Computed values

With rev-vdW-DF2, we obtain for the band of the symmetric C-H stretch of CH3 bonded to C (3 modes per cell) at the reacting site after the step O-H* + Hf(OEt)4 → O-Hf(OEt)3* + EtOH on hydroxylated (101) face of α-cristobalite SiO₂ with 4.9 OH nm⁻² present as single silanols (1.6 nm² supercell) (remark: such values missed their lab check in r2SCAN+rVV10; the product may have lower forms) an intensity-weighted mean harmonic frequency of 2934 cm⁻¹.